r2SCAN gives a Ga atom (bonded to 4 O; to 5 O without the defect; 3.81 Å from the defect) at an O vacancy holding one H (charge -1; as H on metal; the missing O was bonded to 1 In and 2 Ga; nearest metals Ga at 1.6 Å, In at 2.3 Å, Ga at 2.6 Å, Zn at 3.5 Å and Ga at 3.5 Å) in amorphous InGaZnO4 of low density (5.53 g/cm³) (remark: not checked against measurements; a learned potential made the glass; metals trap two of the electrons, and in HSE06 such forms are almost never as stable as charge +1; includes a lasting rearrangement of the glass; without the cell's charged background, about 0.2 eV higher per unit of positive charge; with the core hole its sign may differ) a Ga 1s binding energy shift in the initial-state approximation, relative to the Ga mean in the pristine film of 0.00 eV and a defect-induced initial-state shift in the Ga 1s binding energy of the same atom of -0.43 eV.